First-principles data

As measured, unstrained CdIn2O4 (spinel, Fd-3m) has a density of 6.92 g/cm³ (powder). Calculations on cubic spinel CdIn$_2$O$_4$ (+1.5% biaxial strain in the (001) plane) with GGA-PBEsol yield a crystallographic density D$_x$ of 6.911 g/cc, an average nearest-neighbor distance of 2.176 Å, a shortest Cd nearest-neighbour distance of 2.205 Å, a maximum first-shell bond length around cadmium of 2.205 Å and a lattice strain perpendicular to the (001) planes of -2.045 %.
With r2SCAN meta-GGA, we obtain for AcCl3 (space group P63/m) a CBM effective mass of 0.89 m0.
With SevenNet-l3i5 (machine-learned potential), we obtain for trigonal RuCo$_2$ (space group P$\bar{3}$m1) an E$_{form}$ of 0.12 eV atom⁻¹.
With GGA-PBEsol, we obtain for trigonal InGa$_3$Al$_2$Sb$_6$ (space group P3m1) an a-axis lattice constant of 4.378 Å, a c-axis lattice parameter of 21.46 Å, a crystallographic density D$_x$ of 5.167 g/cc and an average nearest-neighbor distance of 2.663 Å.